When the band of the Si-O stretch of OH bonded to Si (mixed with the bend of OH bonded to Si; motion of the slab's own bonds; 5 modes per cell) at the reacting site before the step O-SiMe3* + MoO2Cl2 → O-MoO2Cl* + SiMe3Cl (earlier: SiMe3(NMe2) binds at O-H and loses NMe2 as HNMe2) on α-cristobalite SiO₂(101) surface with 4.9 single silanol groups per nm² (cell area 1.6 nm²) is calculated with r2SCAN+rVV10 (remark: such values missed their lab check in r2SCAN+rVV10), the intensity-weighted ⟨ν̃_harm⟩ is 920 cm⁻¹ and the harmonic wavenumber after deuteration (H → D) is 902 cm⁻¹.